At the DFT (r2SCAN) level, L12 TaRh3 (Pm-3m) shows a second-order elastic constant C11 of 449 GPa, a second-order elastic constant C12 of 206 GPa and a second-order elastic constant C44 of 203 GPa.
According to DFT (r2SCAN), orthorhombic Y₂BeO₄ (No. 62) has a second-order elastic constant C11 of 269 GPa, a second-order elastic constant C12 of 98.1 GPa, a second-order elastic constant C13 of 72.1 GPa, a second-order elastic constant C22 of 239 GPa, a second-order elastic constant C23 of 70.0 GPa and a second-order elastic constant C33 of 137 GPa.
According to DFT (r2SCAN), orthorhombic Ti₅Ga₂As (No. 38) has a second-order elastic constant C44 of 75.4 GPa, a second-order elastic constant C55 of 82.6 GPa and a second-order elastic constant C66 of 82.1 GPa.
According to r2SCAN+rVV10, BaLaGaS4 (P21/m) (remark: elastically unstable) has a second-order elastic constant C11 of 85.7 GPa, a second-order elastic constant C12 of 23.9 GPa, a second-order elastic constant C13 of 31.7 GPa, a second-order elastic constant C22 of 77.4 GPa, a second-order elastic constant C23 of 19.1 GPa and a second-order elastic constant C33 of 98.9 GPa.
At the DFT (r2SCAN) level, monoclinic ordered CuGaSe₁.₅S₀.₅ (No. 5) shows a second-order elastic constant C11 of 117 GPa, a second-order elastic constant C12 of 59.3 GPa, a second-order elastic constant C13 of 43.3 GPa, a second-order elastic constant C22 of 101 GPa, a second-order elastic constant C23 of 59.1 GPa and a second-order elastic constant C33 of 118 GPa.
At the DFT (r2SCAN) level, rhombohedral NaSr₃TaO₆ (No. 167) shows a second-order elastic constant C11 of 177 GPa, a second-order elastic constant C12 of 76.1 GPa, a second-order elastic constant C13 of 52.7 GPa, a second-order elastic constant C33 of 198 GPa, a second-order elastic constant C44 of 58.7 GPa and a second-order elastic constant C14 of 0.5 GPa.
According to r2SCAN+U, triclinic Mn₅Nb(PO₄)₆ (No. 1) has a second-order elastic constant C44 of 52.3 GPa, a second-order elastic constant C55 of 39.7 GPa, a second-order elastic constant C66 of 51.3 GPa, a second-order elastic constant C14 of -1.8 GPa, a second-order elastic constant C15 of 6.5 GPa and a second-order elastic constant C16 of -4.7 GPa.
At the DFT (r2SCAN) level, orthorhombic Sc₂Se₂S (No. 71) shows a second-order elastic constant C11 of 144 GPa, a second-order elastic constant C12 of 24.1 GPa, a second-order elastic constant C13 of 24.1 GPa, a second-order elastic constant C22 of 159 GPa, a second-order elastic constant C23 of 24.9 GPa and a second-order elastic constant C33 of 78.8 GPa.
According to DFT (r2SCAN), orthorhombic Sc₃Mn₂RhGe₃ (No. 38) has a second-order elastic constant C11 of 180 GPa, a second-order elastic constant C12 of 60.7 GPa, a second-order elastic constant C13 of 81.7 GPa, a second-order elastic constant C22 of 179 GPa, a second-order elastic constant C23 of 61.7 GPa and a second-order elastic constant C33 of 200 GPa.
At the r2SCAN+rVV10 level, triclinic C₆H₈Br₂HgN₂ (No. 2) shows a second-order elastic constant C45 of 2.3 GPa, a second-order elastic constant C46 of 0.5 GPa and a second-order elastic constant C56 of 1.6 GPa.
According to DFT (r2SCAN), monoclinic NaScB₂O₅ (No. 14) has a second-order elastic constant C11 of 153 GPa, a second-order elastic constant C12 of 52.6 GPa, a second-order elastic constant C13 of 38.5 GPa, a second-order elastic constant C22 of 152 GPa, a second-order elastic constant C23 of 35.9 GPa and a second-order elastic constant C33 of 101 GPa.
According to r2SCAN+U, monoclinic Cu₂NiGeO₄ (No. 10) has a second-order elastic constant C46 of 0.7 GPa.
According to DFT (r2SCAN), trigonal ZnSbAsO₆ (No. 163) has a second-order elastic constant C11 of 341 GPa, a second-order elastic constant C12 of 162 GPa, a second-order elastic constant C13 of 74.0 GPa, a second-order elastic constant C33 of 189 GPa, a second-order elastic constant C44 of 44.9 GPa and a second-order elastic constant C15 of -12.9 GPa.
At the DFT (r2SCAN) level, tetragonal ScMnNiP₂ (No. 119) shows a second-order elastic constant C11 of 233 GPa, a second-order elastic constant C12 of 75.0 GPa, a second-order elastic constant C13 of 93.1 GPa, a second-order elastic constant C33 of 216 GPa, a second-order elastic constant C44 of 53.3 GPa and a second-order elastic constant C66 of 69.8 GPa.
According to DFT (r2SCAN), monoclinic Ba₅Sr₇ (No. 12) has a second-order elastic constant C46 of 0.0 GPa.
According to DFT (r2SCAN), LaAuO2 (Immm) has a second-order elastic constant C11 of 123 GPa, a second-order elastic constant C12 of 42.9 GPa, a second-order elastic constant C13 of 77.9 GPa, a second-order elastic constant C22 of 107 GPa, a second-order elastic constant C23 of 55.9 GPa and a second-order elastic constant C33 of 245 GPa.